DFT results

Task: estimate the r2SCAN+rVV10 result for Mo(C6H6)2 adsorbed on dehydrated a-SiO2 with strained, exposed Si sites and a free OH density of 1.4 nm⁻² (coverage 0.69 per nm², intact) (remark: one small patch, and a learned potential made the glass; the surface is metastable, as it has a lower form).
Answer: E_def,surf 1.50 eV, adsorbate deformation energy 0.53 eV, interaction energy between the distorted adsorbate and distorted surface -2.99 eV and E_ads,nl (nonlocal dispersion part of the adsorption energy) -0.61 eV